Computed values

* BiPt2Te3 (P-3m1), species: Te: r²SCAN+rVV10 mean energy to give off all its Te as a solid 0.61 eV per Te atom, theoretical mass loss on complete release of Te 39.0 %